harmonic transition-state theory on optB88-vdW//rev-vdW-DF2 predicts that the reaction Ir(acac)3* → Ir(acac)2* + acac* on Ir(111) predosed with 3.7 CO per nm² (1.61 nm² cell, acac: acetylacetonate) (remark: the same calculation in rev-vdW-DF2 missed its lab check on clean surfaces' barriers; any barrier to entering the layer is left out; DFT didn't follow the whole path; may be too fast, as any rise to the separated fragments isn't counted) has a log10(s_r) at 300 °C, with s_r the reactive sticking coefficient without blocking by the layer of -6.1.

harmonic transition-state theory on RPBE//rev-vdW-DF2 gives the reaction Ru(hfac)2(CO)2* → Ru(hfac)(CO)2* + hfac* on Ru(0001) precovered with 5.0 H per nm² (1.59 nm² cell, hfac: hexafluoroacetylacetonate) (remark: the search may have missed a lower arrangement of the layer; any barrier to entering the layer is left out; DFT didn't follow the whole path; may be too fast, as any rise to the separated fragments isn't counted) a log10(s_r) at 300 °C, with s_r the reactive sticking coefficient without blocking by the layer of -20.2.

harmonic transition-state theory on RPBE//rev-vdW-DF2 gives Br loss from SiBr4* to give SiBr3* and Br* on the Si-terminated (110) facet of Mo3Si already carrying 11.8 Si adatoms per nm² (1.35 nm² cell) (remark: the saddle is mainly another motion than the bond's breaking) a log₁₀ of the surface reaction probability per collision from the gas phase at 300 °C of -11.2.

harmonic transition-state theory on optB88-vdW//rev-vdW-DF2 predicts that the decomposition of Si2H6* to SiH3SiH2* + H* over silicon-terminated tetragonal WSi2(112) with preadsorbed fluorine (16.9 atoms/nm²) (1.24 nm² cell) (remark: the same calculation in rev-vdW-DF2 missed its lab check on clean surfaces' barriers; the layer has a lower arrangement that the search missed; the surface itself rearranges; counts from the reactant's rearranged layer; the top may be too high, as its layer is in a higher form than the reactant's; may include a further rebuilding of the surface) has a log10(s_r) at 300 °C, with s_r the reactive sticking coefficient without blocking by the layer of -13.8.

harmonic transition-state theory on RPBE//rev-vdW-DF2 predicts that the reaction NbI5* → NbI4* + I* on Si-terminated NbSi2(10-12) precovered with 9.8 H per nm² (1.53 nm² cell) (remark: the surface itself rearranges; the layer rearranges into a higher form than its reference, and a lower one may exist; any barrier to entering the layer is left out; may be too fast, as any rise to the separated fragments isn't counted) has a log10(s_r) at 300 °C, with s_r the reactive sticking coefficient without blocking by the layer of -7.3.

harmonic transition-state theory on r2SCAN+rVV10//rev-vdW-DF2 gives the reaction AlH(CH3)2* → AlH(CH3)* + CH3* on Al-terminated RuAl(100) precovered with 2.5 (EtCp) per nm² (1.61 nm² cell) (remark: the same calculation in rev-vdW-DF2 missed its lab check on clean surfaces' barriers; the barrier may be too high, as the path starts above the reactants' lowest state; the layer rearranges into a higher form than its reference, and a lower one may exist; the search may have missed a lower arrangement of the layer; the barrier may be too low, as DFT didn't follow the whole path) a log10(s_r) at 300 °C, with s_r the reactive sticking coefficient without blocking by the layer of -11.6.

harmonic transition-state theory on RPBE//rev-vdW-DF2 predicts that the reaction Rh(C2H4)2(acac)* → Rh(C2H4)(acac)* + C2H4* on Rh(111) precovered with 5.1 C2H5 per nm² (1.57 nm² cell, acac: acetylacetonate) (remark: the barrier may be too high, as the path starts above the reactants' lowest state; no saddle, and the path may rise further; may be too fast, as any rise to the separated fragments isn't counted) has a log10(s_r) at 300 °C, with s_r the reactive sticking coefficient without blocking by the layer of -32.3.

harmonic transition-state theory on optB88-vdW//rev-vdW-DF2 predicts that HCOOH(a) → HCO(a) + OH(a) on Mo(110) precovered with 1.7 × 10¹⁴ (CH3)3CN/cm² (1.75 nm² cell) (remark: the same calculation in rev-vdW-DF2 missed its lab check on clean surfaces' barriers; any barrier to entering the layer is left out) has a log10(s_r) at 300 °C, with s_r the reactive sticking coefficient without blocking by the layer of 0.0.

harmonic transition-state theory on r2SCAN+rVV10//rev-vdW-DF2 predicts that the reaction NiCl2* → NiCl* + Cl* on Ni-terminated δ-Ni2Si(100) (axes b < a < c) precovered with 9.6 O per nm² (1.05 nm² cell) (remark: the same calculation in rev-vdW-DF2 missed its lab check on clean surfaces' barriers; the layer has a lower arrangement that the search missed; the barrier may be too high, as the path starts above the reactants' lowest state; the surface itself rearranges; the layer rearranges into a higher form than its reference, and a lower one may exist; may include a further rebuilding of the surface; the saddle is mainly another motion than the bond's breaking) has a log10(s_r) at 300 °C, with s_r the reactive sticking coefficient without blocking by the layer of 0.0.

harmonic transition-state theory on RPBE//rev-vdW-DF2 predicts that the reaction Cu(P(CH3)3)(Cp)* → Cu(Cp)* + P(CH3)3* on Al-terminated θ-CuAl2(001) precovered with 2.7 CH3CH(CH2)CH3 per nm² (1.83 nm² cell) (remark: the surface itself rearranges; the layer rearranges into a higher form than its reference, and a lower one may exist; the search may have missed a lower arrangement of the layer; may be too fast, as any rise to the separated fragments isn't counted) has a log10(s_r) at 300 °C, with s_r the reactive sticking coefficient without blocking by the layer of -20.3.

harmonic transition-state theory on RPBE//rev-vdW-DF2 gives the reaction Sc(Me-amd)3* → Sc(CH3NC(CH3)NCH2)(Me-amd)2* + H* on Al/Sc-terminated Al3Sc(111) precovered with 3.4 C2H5 per nm² (2.03 nm² cell, Me-amd: N,N'-dimethylacetamidinate) (remark: may be too fast, as any rise to the separated fragments isn't counted) a log10(s_r) at 300 °C, with s_r the reactive sticking coefficient without blocking by the layer of -43.0.

harmonic transition-state theory on rev-vdW-DF2 gives the reaction HCl* → Cl* + H* on Si-terminated TaSi2(10-12) precovered with 5.2 Cl per nm² (1.53 nm² cell) (remark: this method missed its lab check on clean surfaces' barriers; any barrier to entering the layer is left out) a log10(s_r) at 300 °C, with s_r the reactive sticking coefficient without blocking by the layer of -1.4.

harmonic transition-state theory on r2SCAN+rVV10//rev-vdW-DF2 gives the reaction NiCp2* → Ni(cyclo[CCHCHCHCH])(Cp)* + H* on Ni/Si-terminated NiSi(111) precovered with 7.8 Ni per nm² (1.54 nm² cell) (remark: the same calculation in rev-vdW-DF2 missed its lab check on clean surfaces' barriers; the barrier may be far too high, as the path may not begin at the reactant's lowest pose; may be too fast, as any rise to the separated fragments isn't counted) a log₁₀ of the surface reaction probability per collision from the gas phase at 300 °C of 0.0.

harmonic transition-state theory on r2SCAN+rVV10//rev-vdW-DF2 gives the reaction Ni(acac)2* → Ni(CH3C(O)CC(CH3)O)(acac)* + H* on Al/Ni-terminated NiAl(110) precovered with 3.0 C2H5 per nm² (1.64 nm² cell, acac: acetylacetonate) (remark: the same calculation in rev-vdW-DF2 missed its lab check on clean surfaces' barriers; any barrier to entering the layer is left out; may be too fast, as any rise to the separated fragments isn't counted) a log10(s_r) at 300 °C, with s_r the reactive sticking coefficient without blocking by the layer of -6.0.